Computed values

We ran RPBE on r2SCAN+rVV10 geometries on a wurtzite-phase AlN (0001) layer between two grounded Ti-terminated TiN (111) contacts (8 cation planes thick, rock-salt TiN strained to fit the film, abrupt single-domain model, with 1/3 N added for each outermost cation at its top interface, polarized away from the top interface) (remark: not checked against measurements) and found that its out-of-plane electric field in the film (negative if it opposes the polarization) is -2.4 MV/cm.

We ran r2SCAN+rVV10 on the ligand transfer F* + HI → I* + HF, which hands I to a top Al atom (originally bonded to 5 F) on (11-20) facet of α-AlF3 (in-plane supercell area: 1.39 nm2) and found that its length of the new I-Al bond in the product is 2.51 Å.

We ran LAK on r2SCAN geometries on an O atom (bonded to 4 Zn; 3.66 Å from the defect) at interstitial H (charge -1; as a hydroxyl; nearest metals Zn at 2.5 Å, Zn at 2.6 Å, Ga at 2.7 Å, In at 2.7 Å and In at 2.8 Å) in a-InGaZnO (In:Ga:Zn = 5:1:6) (remark: such values missed their lab check; a learned potential made the glass; it may ionize in a larger cell; metals trap two of the electrons, and in HSE06 such forms are almost never as stable as charge +1; includes a lasting rearrangement of the glass) and found that its quadrupole coupling C_Q of ¹⁷O is 1.34 MHz.

When the ligand transfer F* + AlCl(CH3)2 → CH3* + AlFCl(CH3), which hands CH3 to a top Ca atom (originally bonded to 7 F) on CaF2(111) facet (in-plane supercell area: 1.52 nm2) is calculated with r2SCAN+rVV10, the length of the new C-Ca bond in the product is 2.71 Å.

When an O atom (neighbours Zn at 1.94 Å (which has 4 O), Zn at 2.00 Å (4 O), In at 2.14 Å (5 O), Zn at 2.18 Å (4 O); 2.32 Å from the defect) at an O vacancy holding two H (charge 0; as two H on metals; the missing O was bonded to 3 In and 1 Zn; nearest metals In at 2.0 Å, Zn at 2.3 Å, In at 2.5 Å, In at 2.5 Å and Zn at 2.6 Å) in amorphous In-Ga-Zn oxide (In:Ga:Zn = 2:1:3) is calculated with HSE06 on r2SCAN geometries (remark: such values missed their lab check; a learned potential made the glass), the quadrupole coupling C_Q of ¹⁷O is 2.26 MHz and the field-gradient asymmetry η is 0.53.

We ran rev-vdW-DF2 on N2H4(ads) → NH2NH(ads) + H(ads) on Me-amd-precovered (3.1 nm⁻²) Ru(0001) (1.59 nm² cell, Me-amd: N,N'-dimethylacetamidinate) (remark: this method missed its lab check on clean surfaces' barriers; any barrier to entering the layer is left out) and found that its energy of the transition state relative to the gas-phase reactant is 0.08 eV.

When a single nitrogen adatom on a bare MgO(100) surface is calculated with r2SCAN+rVV10, the distance to the nearest Mg atom (at the easiest hop's saddle) is 2.80 Å, the height above the clean surface's outermost atom (at the easiest hop's saddle) is 2.37 Å, the Bader charge (at the easiest hop's saddle) is -0.12 e and the magnitude of its Hirshfeld spin moment (at the easiest hop's saddle) is 2.75 μB.

When an In atom (bonded to 4 O at 2.05 to 2.14 Å and 1 Cl at 2.55 Å; bonded to the added Cl; 1.4 Å into the amorphous InGaZnO4 from the interface) at an O vacancy with added Cl (charge +1; 0.4 Å into the amorphous SiO2 from the interface) in a stack of atomistic model 2 of the all-amorphous SiO2-on-InGaZnO4 stack is calculated with HSE06 ΔSCF (remark: atoms' shifts narrowly missed their lab check; one small model of the interface; includes a wider rearrangement of the stack), the core-level In 3d binding-energy shift (relative to the mean line inside the amorphous InGaZnO4 without the defect) is 0.83 eV.

We ran r2SCAN+rVV10 on the PtSe2/In2Te3 heterobilayer with polar α-In2Se3-type In2Te3 (PtSe2 (2×2) rotated 30° on the four-coordinate face of the polar monolayer (√3×√3), the latter strained to match and polarized toward the interface) (remark: not checked against measurements) and found that its theoretical band gap is 0.42 eV.

When the reaction Ni(CH2CHCH2)(Cp)* → Ni(CH2CHCH)(Cp)* + H* on Ni/Si-terminated NiSi(111) precovered with 5.2 Cl per nm² (periodic surface cell of 1.16 square nanometres) is calculated with rev-vdW-DF2 (remark: the layer rearranges into a higher form than its reference, and a lower one may exist; the search may have missed a lower arrangement of the layer; the barrier may be too low, as DFT didn't follow the whole path), the C-H distance in the transition state (breaking bond) is 1.55 Å, the magnitude of the transition state's imaginary frequency (rigid slab) is 745 cm-1, the net Bader charge on the adsorbate in the transition state is -0.11 e and the zero-point correction to the forward barrier is -0.15 eV.

When an As dangling bond (backed by two Ga and one As) with added NH2 near the interface of Al2O3 on As-terminated GaAs(001) (1.2 Å into the GaAs from interface 2, the lower As-terminated (001) face of GaAs against Al2O3) is calculated with DFT-r2SCAN (remark: one site in one model; the site was built around H, so may be tight; a lower structure may be missing; the passivant also bonds to other atoms; not checked against measurements), the binding energy (positive if bound) relative to a free NH2 radical (charge -1 before and after) is 1.26 eV, the binding energy (positive if bound) relative to a free NH2 radical (Fermi level at the VBM of GaAs) is 2.21 eV, the binding energy (positive if bound) relative to a free NH2 radical (Fermi level at mid-gap of GaAs) is 1.79 eV and the binding energy (positive if bound) relative to a free NH2 radical (Fermi level at the CBM of GaAs) is 1.36 eV.

We ran r2SCAN-D4/SMD//B3LYP-D4 on oxidation of the Si-H bond of SiH2(GeH3)-H (SiGe cluster model) by peracetic acid(aq) with HF(aq) (3 extra explicit H2O, preassociated etchant at 1 mol/L, multistep oxidation) (remark: this method missed its lab check) and found that its Gibbs energy of the reactant complex relative to the separated reactants (25 °C) is 26.2 kJ/mol, its Gibbs energy of the intermediate relative to the separated reactants (adduct, 25 °C) is 92.1 kJ/mol, its Gibbs energy of the second transition state relative to the separated reactants (H-O forms, Si-H breaks and O-O breaks, 25 °C) is 96.5 kJ/mol and its Gibbs energy of the product complex relative to the separated reactants (25 °C) is -387.4 kJ/mol.

We ran binary-encounter-Bethe (BEB) theory on G0W0 levels//ωB97X-D3(BJ) on gaseous AlBr3(SMe2) (name: tribromo(dimethyl sulfide)aluminium) (remark: not checked against measurements) and found that its total electron-impact ionization cross section at 12 eV is 1.42 Å², its total electron-impact ionization cross section at 15 eV is 5.34 Å², its total electron-impact ionization cross section at 20 eV is 11.7 Å², its total electron-impact ionization cross section at 30 eV is 19.7 Å², its total electron-impact ionization cross section at 50 eV is 25.1 Å² and its total electron-impact ionization cross section at 70 eV is 25.5 Å².

When a Cl atom (bonded to N of the surface) of reacted ClF3 (split into Cl (on N) and 3 × F (on Si)) on beta-Si3N4 (0001) (clean surface) (surface coverage 0.67 nm⁻²) is calculated with r2SCAN ΔSCF on r2SCAN+rVV10 geometries (remark: not checked against measurements; the surface is metastable, as it has a lower form; other products may be lower), the initial-state part of the Cl 2p3/2 shift (relative to Cl bonded to 3 F in gaseous ClF3) is -3.93 eV.

When W on Se's site in free-standing monolayer 2H-MoSe2 is calculated with r2SCAN+rVV10 (remark: such values missed their lab check), the transition level above valence band (+2/+1) is -0.41 eV, the transition level below conduction band (+2/+1) is 1.98 eV, the transition level relative to the vacuum level (+2/+1) is -5.99 eV, the transition level above valence band (+1/0) is 0.48 eV, the transition level below conduction band (+1/0) is 1.09 eV and the transition level relative to the vacuum level (+1/0) is -5.10 eV.

When the aqueous GeH2(SiH3)-SiH3 + HF reaction (Ge–Si cleavage, SiGe cluster model) (2 additional explicit water molecules, 1 M etchant, direct pathway without adduct formation) is calculated with DLPNO-CCSD(T)/CBS//B3LYP-D4 plus ωB97M-V/SMD solvation (remark: this method missed its lab check), the Gibbs energy of the reactant complex relative to the separated reactants (25 °C) is 32.9 kJ/mol, the Gibbs energy of the transition state relative to the separated reactants (Ge-F forms, Ge-Si breaks and 3 H transfers, 25 °C) is 212.5 kJ/mol and the Gibbs energy of the product complex relative to the separated reactants (25 °C) is 31.0 kJ/mol.

When an adsorbed manganese cluster of 4 atoms on single-layer WS2 (putative global minimum, unreacted with the surface) is calculated with DFT-PBEsol (remark: the same calculation in r2SCAN+rVV10 missed its lab check), the binding energy per atom against isolated adatoms (positive if bound) is 0.91 eV and the energy to detach one atom as an isolated adatom is 1.26 eV.

When interstitial Cl in IrSi (space group Pnma) (under 1 bar each of HCl and H2, if no compound forms) is calculated with RPBE on rescaled r2SCAN geometries (remark: not checked against measurements; the small cell strains the interstitial, raising its energy), the log10 of the solubility in Cl atoms per host atom (100 °C) is -84.2, the log10 of the solubility in Cl atoms per host atom (400 °C) is -48.9 and the log10 of the solubility in Cl atoms per host atom (800 °C) is -32.5.

When chromium diffusing by the vacancy mechanism in Au (space group Fm-3m, no. 225) (on the Au sublattice, in a pair with one Au vacancy) is calculated with PBEsol on r2SCAN geometries (remark: the same calculation in r2SCAN missed its lab check on differences between solutes), the activation energy of diffusion with equilibrium vacancies is 1.68 eV and the activation energy of diffusion at a fixed vacancy concentration is 1.02 eV.

We ran DFT-HSE06 on interstitial O at the Σ3 (111)[1-10] symmetric tilt grain boundary in diamond-cubic Si (charge state q = 0, one solute per 1.16 nm² of boundary) (remark: not checked against measurements) and found that its segregation energy from an interstitial site in bulk Si (negative if bound) (most stable site) is -0.03 eV.

When an O atom (neighbours Ga at 1.87 Å (which has 4 O), Ga at 1.93 Å (4 O), Ga at 2.01 Å (4 O); 1.69 Å from the defect) at an O vacancy (charge +2; the missing O was bonded to 3 Ga; nearest metals Ga at 1.7 Å, Ga at 2.1 Å, Ga at 2.2 Å, Ga at 2.4 Å and Ga at 3.2 Å) in a-In-Ga-O (cation ratio In:Ga = 1:5) is calculated with LAK with a full core hole on r2SCAN geometries (remark: such values missed their lab check; a learned potential made the glass), the shift of the onset of the O K-edge absorption (relative to the same atom without the defect) is 0.16 eV and the shift of the centroid of the O K-edge absorption (relative to the same atom without the defect) is -0.72 eV.

When the reaction Hf* + 4 F* + 2 SiBr4(g) → Hf vacancy + HfF2Br2(g) + 2 SiFBr3(g) at a top Hf atom (originally bonded to 6 F; already out on the surface, 6.3 Å from its lattice site) on fluorinated monoclinic HfO2(-111), with 18.3 F per nm² (in a rebuilt form of the surface, 1.31 nm² cell) is calculated with r2SCAN+rVV10 (remark: this method missed its lab check on which materials etch; the surface has many rebuilt forms, and lower ones may exist; the surface is metastable, as it has a lower form), the overall reaction energy per atom removed is 1.86 eV.

When a Zn atom (bonded to 4 O; 2.95 Å from the defect) at interstitial H (charge +1; as a hydroxyl; nearest metals Ga at 2.4 Å, Zn at 2.4 Å, Ga at 2.9 Å, Zn at 3.0 Å and In at 3.3 Å) in a-InGaZnO (In:Ga:Zn = 2:1:2) is calculated with DFT-r2SCAN (remark: such values missed their lab check; a learned potential made the glass), the quadrupole coupling C_Q of ⁶⁷Zn is 22.3 MHz and the field-gradient asymmetry η is 0.75.

We ran harmonic transition-state theory on rev-vdW-DF2 on the dissociation of adsorbed SiCl2 into adsorbed SiCl and Cl on the C-covered, Si-terminated Mo3Si(110) surface (8.9 C nm⁻²) (periodic surface cell of 1.35 square nanometres) (remark: this method missed its lab check on clean surfaces' barriers; the saddle has no imaginary mode on a rigid slab; the surface itself rearranges; may include a further rebuilding of the surface; any barrier to entering the layer is left out) and found that its log10 of the reaction probability per collision from the gas (300 °C, if the layer doesn't block it) is 0.0.

When a gain peak (mostly the umbrella of CH3 bonded to Si) in the infrared difference spectrum (after less before, reacting groups only, field normal to the surface, 20 cm-1 line width) of the step SiMe3(NMe2) → SiMe3* + NMe2* on (-111)-oriented monoclinic ZrO2 with a bare surface (slab model with a cell area of 1.3 nm²) is calculated with r2SCAN+rVV10 (remark: such values missed their lab check in r2SCAN+rVV10; the product may have lower forms), the harmonic wavenumber is 1268 cm-1.

When the etch step (*O)Si(OH)3 + H2O(g) → *OH + Si(OH)4(g) (H2O breaking the last Si-O back bond; once the site has reacted with 2 H2O) on non-crystalline SiO2 with free OH at an areal density of 1.4 nm⁻² (scission of the 1.63 Å bond at the Si with starting Si-O bonds of 1.61, 1.63, 1.63 and 1.63 Å, in-plane cell area 1.45 nm²) is calculated with HSE06-D3(BJ)//r2SCAN+rVV10 with a CCSD(T) cluster correction (remark: not checked against measurements; one patch of a glass that a learned potential made; one site of one small amorphous model; the reference surface relaxed to a lower form; the surface is metastable, as it has a lower form), the adsorption energy before reaction (negative if bound) is -0.65 eV, the reaction energy (from the separated reactants to the separated products) is 0.97 eV, the reaction energy (from the separated reactants to the adsorbed products, before desorption) is -0.14 eV and the desorption energy of the gaseous product is 1.11 eV.

We ran DD-RSH-CAM on an iridium-on-germanium substitution (Ir_Ge) in ordered GeSe0.75S0.25 (space group P-1, no. 2) (ordered alloy, host site 2i (neighbors: 1 × S, 2 × Se, ⟨d⟩ = 2.53 Å)) (remark: a charge may not be stable) and found that its emission width at 300 K (electron capture at charge +1) is 0.29 eV.

We ran RPBE//rev-vdW-DF2 on the reaction Al(CH3CH(CH2)CH3)3I* → Al(CH3CH(CH2)CH3)3* + I* on Al/Cu-terminated θ-CuAl2(101) (remark: no saddle was found on the path; the top lies below the separated reactants or products) and found that its energy of the proposed path's top above the adsorbed reactant is -0.05 eV.

We ran DFT-HSE06 on the complex formed by an oxygen vacancy defect and a calcium-on-gallium substitution (Vac_O–Ca_Ga) in beta-Ga2O3 (charge +3, spin 1, on the Ga site with 4 O at a mean 1.84 Å and the O site with 3 Ga at a mean 1.91 Å, about C1 symmetry, nucleus: Ca with 5 O at 2.09 to 2.50 Å, part of the defect, 2.37 Å from the atom with the most spin) and found that its quadrupole coupling eQVzz/h of ⁴³Ca is 2.43 MHz, its field-gradient asymmetry η is 0.29, its net spin on the atom (in its Voronoi cell) is -0.007 electrons, its net s spin on the atom (in its PAW sphere) is -0.003 electrons, its net p spin on the atom (in its PAW sphere) is -0.001 electrons and its net d spin on the atom (in its PAW sphere) is -0.005 electrons.

We ran RPBE on Si diffusion along the Σ5 (310)[001] symmetric tilt grain boundary in fcc Al (remark: the same calculation in r2SCAN missed its lab check) and found that its segregation energy from its most stable site in bulk Al (negative if bound) is -0.21 eV.

We ran LAK with a full core hole on r2SCAN geometries on an O atom (neighbours Zn at 1.96 Å (which has 4 O), In at 2.02 Å (4 O), In at 2.08 Å (5 O)) in a-InGaZnO (In:Ga:Zn = 2:3:1) (quenched sample no. 7, free of defects, convolved with a 1 eV broadening function, energies calibrated on the observed peak of ZnO) (remark: such values missed their lab check; a learned potential made the glass) and found that its onset of the O K-edge absorption (where the cross-section reaches 0.25 Mb) is 531.48 eV, its centroid of the O K-edge absorption (over 528 to 548 eV) is 538.36 eV, its peak energy of the O K-edge absorption (1st of 5 peaks) is 533.0 eV, its peak energy of the O K-edge absorption (2nd of 5 peaks) is 535.3 eV, its peak energy of the O K-edge absorption (3rd of 5 peaks) is 537.3 eV and its peak energy of the O K-edge absorption (4th of 5 peaks) is 541.1 eV.

When the product complex of the gas-phase ligand exchange Cu(hfac)(cod) + AlH3 → CuH(cod) + AlH2(hfac) (singlet; cod: 1,5-cyclooctadiene, hfac: hexafluoroacetylacetonate) is calculated with ωB97X-D3(BJ), the entropy at 298 K and 1 bar relative to the separated reactants is -170.2 J/(mol K), the Cu-Al distance (additional bond between the two reactants) is 2.37 Å, the Cu-Al Mayer bond order (additional bond between the two reactants) is 0.50, the Cu-H distance (additional bond between the two reactants) is 1.65 Å, the Cu-H Mayer bond order (additional bond between the two reactants) is 0.38 and the total Hirshfeld charge on the first reactant's atoms is 0.24 e.